Mg4HfGe3O12 (P-1, no. 2) by GGA-PBEsol (remark: without LO-TO splitting) -> top zone-centre optical mode 787 cm⁻¹
Ca2ZnCd3Ga2Al2 (C2, no. 5) by SevenNet-0 (machine-learned potential) -> wavenumber of the lowest-lying optical phonon at the Brillouin zone centre (negative if imaginary) 33.71 cm⁻¹
Hf2PtNiGe2 (R3m, no. 160) by GGA-PBEsol -> formation energy per atom -0.86 eV per atom
VAl (Cmcm) by PET-MAD-S 1.6 (machine-learned potential) -> atomic volume 14.3 Å3/atom
MgBeZn2Se4 (P3m1, no. 156) by r²SCAN -> static relative permittivity 8.5
V8TeSe3 (I4mm, no. 107) by r2SCAN+D3(BJ) -> density of electronic states g(E) within roughly 0.4 eV on either side of the Fermi level 0.758 states/eV per atom, highest Gamma-point phonon wavenumber of the calculated cell 333.7 cm⁻¹, mixing enthalpy with respect to P4/nmm V2Se and P4/nmm V2Te 3.680 meV per atom
HgO (Pmmn, no. 59) by HSE -> theoretical minimum direct energy gap 2.004 eV
BaGe2Br6 (C2/m) by r2SCAN+rVV10 (remark: doubtful) -> wavenumber of the lowest-lying optical phonon at the Brillouin zone centre (negative if imaginary) -72.31 cm⁻¹
Al4SbN3 (P21, no. 4) by r2SCAN+D3(BJ)-ATM -> theoretical minimum direct energy gap 2.159 eV
Sn5Si3 (Amm2, no. 38) by r²SCAN (remark: without LO-TO splitting) -> top zone-centre optical mode 389 cm⁻¹
LaScPt2Zn (I-4m2, no. 119), under biaxial strain of -1.5% in the (001) plane by rMS-RPBEl -> atomic volume 20.5 Å3/atom
InTl2 (I4/mmm, no. 139) by GGA-PBEsol -> atomic volume 27.5 Å3/atom